DFT results

Ta4NiPt [P4/mcc]
functional: r²SCAN
average Bader charge of Ta: 0.78 e
average Bader charge of Ni: -1.41 e
average Bader charge of Pt: -1.70 e

C<sub>26</sub>H<sub>20</sub>N<sub>6</sub>O<sub>12</sub> [P-1, no. 2]
functional: r2SCAN+rVV10
average Bader charge of C: 0.26 e
average Bader charge of H: 0.17 e
average Bader charge of O: -0.74 e
average Bader charge of N: -0.22 e